| Crystal | Space group | Functional | Result |
|---|---|---|---|
| AsBaSnZn | I4/mmm | r2SCAN+rVV10 | cell volume per atom 27.2 Å³/atom |
| O4PtV | C2/m | r2SCAN+U | G-modulus 50 GPa; modulus of elasticity in tension 133 GPa |